Computed values

DFT (r2SCAN) run on monoclinic CaV2O5 (P2_1/m) finished: maximum spin magnetic moment on a single atom = 0.768 Bohr magnetons
HLE17 run on Ca2MnBr6, free-standing 2D crystal finished: maximum spin magnetic moment on a single atom = 4.613 Bohr magnetons
DFT (PBEsol) run on tetragonal Mg4MnSTe4 (I-4), (100) face, 4.9 Å thick layer finished: maximum spin magnetic moment on a single atom = 4.297 Bohr magnetons
hybrid DFT (HSE06) run on Pt3AgCu8, slab cut parallel to the (001) plane, ≈13-Å-thick layer, film plane {111} in the underlying cubic frame, outermost Cu exchanged for Co finished: maximum spin magnetic moment on a single atom = 2.465 Bohr magnetons